Cs2S3(110) on SnO2(110)
functional: r2SCAN+rVV10 with HSE06 band edges
valence offset (film less substrate): 2.66 eV
conduction offset (film less substrate): 2.22 eV

CrCl3(0001) on MoSe2(0001)
functional: r2SCAN+rVV10 with HSE06 band edges
valence offset (film less substrate): -2.91 eV
conduction offset (film less substrate): -0.394 eV

SrO2(001) on cubic GeTe(110)
functional: r2SCAN+rVV10 with HSE06 band edges
valence offset (film less substrate): -1.82 eV
conduction offset (film less substrate): 2.61 eV

YNiBi(110) on LaTaO4(001)
functional: r2SCAN+rVV10 with HSE06 band edges
valence offset (film less substrate): 4.09 eV
conduction offset (film less substrate): -0.691 eV